Calculations on P at the S position (P_S) (site 2 of 4) in ordered ZnS0.8Se0.2 (R3m) (8.33% P) with PBEsol yield a unit-cell parameter a of 3.816 Å, a c lattice constant of 47.26 Å, a ⟨d⟩ from the doped site to its 4 NNs of 2.294 Å and a relative variation of the volume per atom of 0.057 %.